Calculated properties

With r2SCAN+rVV10//rev-vdW-DF2, we obtain for the reaction Ru(Me-amd)* + H* → Ru* + HMe-amd* on Ru(0001) (HMe-amd: N,N'-dimethylacetamidine, Me-amd: N,N'-dimethylacetamidinate) (remark: this method puts whole depositions too far uphill) a reaction energy for separately adsorbed reactants and products of 0.19 eV.